We ran one-shot HSE06 on r2SCAN+rVV10 orbitals and geometries on a free-standing (001) film of 4 cation layers cut from polar orthorhombic (Pca21) Hf0.5Zr0.5O2 (polar axis c, Hf and Zr in alternate planes, with 1 × (OH⁻ added on the positive face and H⁺ added on the negative face) per 26 Å² cell) (remark: not checked against measurements; sensitive to the arrangement of H; the k-mesh can miss a band edge) and found that its χ (bulk CBM, P⁺ surface) is 1.88 eV and its electron affinity (EA) based on the bulk conduction band edge, on the face with negative polarisation charge is 1.82 eV. When a polar o-phase (Pca21) ZrO₂ (100) film with 6 layers of metal ions and vacuum on both sides (unpassivated film, in-plane lattice biaxially strained by +1.5%, c is the polar axis) is calculated with one-shot HSE06 on r2SCAN+rVV10 orbitals and geometries (remark: not checked against measurements; it may have no barrier to the lower form; only metastable; the k-mesh can miss a band edge), the electron affinity from the bulk CBM, averaged over both surfaces is 2.90 eV. When a polar o-phase (Pca21) HfO₂ (011) film with 8 layers of metal ions and vacuum on both sides (c as the polar axis, 3 surface oxygen exchanged one-for-one for NH on each side per 37 Å² cell) is calculated with r2SCAN+rVV10 (remark: not checked against measurements; sensitive to the arrangement of H; the k-mesh can miss a band edge), the χ (bulk CBM, P⁺ surface) is -0.10 eV and the electron affinity (EA) based on the bulk conduction band edge, on the face with negative polarisation charge is 1.22 eV.